Simulation summary

With optB88-vdW//r2SCAN+rVV10, we obtain for the reaction Si(nPr)Cl3 → Si(nPr)Cl2* + Cl* (Si(nPr)Cl3 = trichloro(propyl)silane) on Cu (111), bare (0.88 nm² cell) (remark: not checked against measurements) a reaction energy (from the separated reactants to the adsorbed products) of -1.13 eV.